Calculated properties

According to GGA-PBE, Mg3SnSe4 (Pm-3m) (remark: doubtful: the cell and its end members may not have kept one structure) has a SnSe–MgSe mixing energy (Fm3̄m endmembers as reference) of 74.01 meV/atom.